Computed values

At the r²SCAN+rVV10 level, the etch step *WOCl3 + *Cl → WOCl4(g) (the W is an adatom, and takes Cl from the terrace) on W(110) at a terrace loading of 3.5 Cl/nm² (1.13 nm² cell) (remark: the saddle covers only part of the step; the saddle may be that of another motion) shows a W-Cl distance at the transition state (a bond that the reaction forms) of 3.85 Å, a W-Cl distance at the transition state (a bond that the reaction breaks, shorter of two) of 3.74 Å, a W-Cl distance at the transition state (a bond that the reaction breaks, longer of two) of 4.12 Å and a lower bound on the transition state's imaginary frequency of 96 cm-1.